Computed values

Formula, Space group, System, Method, Result
SiC, P63mc, "As substituting for Si at the C-core vacancy-type Frank partial dislocation, 4H polytype, Burgers vector 1/4[0001], line along ⟨11-20⟩, fault plane (0001), lowest core structure found, one defect per 12.3 Å of line", r2SCAN, "distance from As to its nearest atom (at the core, charge +1) 1.91 Å; Löwdin charge of As (at the core, charge +1) 0.90 e; distance of its best site from the core's centre (charge +1) 2.6 Å; excess Voronoi volume of its best site in the clean core (charge +1) 10.4 %"
GaP, F-43m, "As_Ga substitutional defect at a 90° Shockley partial with P core, Burgers vector 1/6⟨112⟩, line along ⟨110⟩, glide plane (111), core structure: glide set, with the double-period reconstruction, one defect per 15.4 Å of line", r2SCAN, "distance from As to its nearest atom (at the core, charge -2) 2.29 Å; Löwdin charge of As (at the core, charge -2) 0.25 e; distance of its best site from the core's centre (charge -2) 0.8 Å; excess Voronoi volume of its best site in the clean core (charge -2) 4.0 %"